{"compound": "rhombohedral LiIrF6", "space_group": "R-3, no. 148", "system": "substitutional Ca impurity at the Li site, 1 of 4 replaced", "method": "r2SCAN", "cell spin magnetic moment [μB]": 7, "maximum local spin moment [μB]": 1.008}